Simulation summary

Formula; Case; Method; Remark; Zn 1s binding energy shift without final-state effects, relative to the Zn average in the defect-free film [eV]; Initial-state Zn 1s core-level binding energy shift relative to the same atom in the defect-free structure [eV]
melt-quenched amorphous InGaZnO4 (quench rate 3 K/ps); "Zn atom (bonded to 4 O; 3.68 Å from the defect) at an O vacancy (charge +2; the missing O was bonded to 3 In and 1 Zn; nearest metals In at 2.2 Å, In at 2.3 Å, In at 2.6 Å, Zn at 2.7 Å and Ga at 3.1 Å)"; r2SCAN meta-GGA; "not checked against measurements; a learned potential made the glass; without the cell's charged background, about 0.2 eV higher per unit of positive charge; with the core hole its sign may differ"; 0.30; 0.12